First-principles data

DFT (r2SCAN) run on Ba2Sr3Al5Ge (P-6m2, hexagonal) finished: closest Al–Al contact distance = 2.68 Å, Sr–Al nearest-neighbor distance = 3.38 Å, Sr–Ge nearest-neighbor distance = 3.38 Å, Ba–Al nearest-neighbor distance = 3.62 Å
DFT (r2SCAN) run on LiSrN (Pnma) finished: Li–N nearest-neighbor distance = 2.07 Å, Sr–N nearest-neighbor distance = 2.63 Å
r2SCAN+rVV10 run on CsBiMgSe3 (P21/m, monoclinic) finished: Mg–Se nearest-neighbor distance = 2.55 Å, Bi–Se nearest-neighbor distance = 2.76 Å, Cs–Se nearest-neighbor distance = 3.61 Å
DFT (r2SCAN) run on YGe2TaO8 (I-4m2, tetragonal) finished: Ge–O nearest-neighbor distance = 1.74 Å, Ta–O nearest-neighbor distance = 2.08 Å, Y–O nearest-neighbor distance = 2.21 Å
DFT (r2SCAN) run on LiCaRhH6 (F-43m) finished: Rh–H nearest-neighbor distance = 1.65 Å, Ca–H nearest-neighbor distance = 2.47 Å, Li–H nearest-neighbor distance = 2.47 Å
r2SCAN+rVV10 run on Ba4PdBi2Sb2 (C2/m, monoclinic) finished: Pd–Sb nearest-neighbor distance = 2.63 Å, closest Bi–Bi contact distance = 3.13 Å, Ba–Pd nearest-neighbor distance = 3.29 Å
r2SCAN+rVV10 run on Rb7TeCl5 (Cmcm, orthorhombic) finished: Rb–Cl nearest-neighbor distance = 3.17 Å, Rb–Te nearest-neighbor distance = 3.49 Å
DFT (r2SCAN) run on Sc3WC3 (Cmcm) finished: W–C nearest-neighbor distance = 1.92 Å, Sc–C nearest-neighbor distance = 2.29 Å
r2SCAN+rVV10 run on La3AlTe6 (Cmc21, orthorhombic) finished: Al–Te nearest-neighbor distance = 2.62 Å, La–Te nearest-neighbor distance = 3.14 Å
DFT (r2SCAN) run on Zr3Mn2Ga6 (Pmmn, orthorhombic) finished: Mn–Ga nearest-neighbor distance = 2.56 Å, closest Ga–Ga contact distance = 2.59 Å, Zr–Ga nearest-neighbor distance = 2.75 Å
DFT (r2SCAN) run on AgRhS2 (P63/mmc) finished: Ag–S nearest-neighbor distance = 2.37 Å, Rh–S nearest-neighbor distance = 2.37 Å
r2SCAN+rVV10 run on Cs2SiPo3 (C2/m) finished: Si–Po nearest-neighbor distance = 2.57 Å, Cs–Po nearest-neighbor distance = 3.79 Å
DFT (r2SCAN) run on Na2CaGe6O14 (C2, monoclinic) finished: Ge–O nearest-neighbor distance = 1.68 Å, Ca–O nearest-neighbor distance = 2.41 Å, Na–O nearest-neighbor distance = 2.42 Å
DFT (r2SCAN) run on GdPd2Ge2 (I4/mmm, tetragonal) finished: closest Ge–Ge contact distance = 2.43 Å, Pd–Ge nearest-neighbor distance = 2.50 Å, Gd–Ge nearest-neighbor distance = 3.25 Å
DFT (r2SCAN) run on Cu3RhF9 (Cc, monoclinic) finished: Cu–F nearest-neighbor distance = 1.81 Å, Rh–F nearest-neighbor distance = 1.93 Å
r2SCAN+U run on K4Mn3F10 (I4/mmm, tetragonal) finished: Mn–F nearest-neighbor distance = 2.09 Å, K–F nearest-neighbor distance = 2.57 Å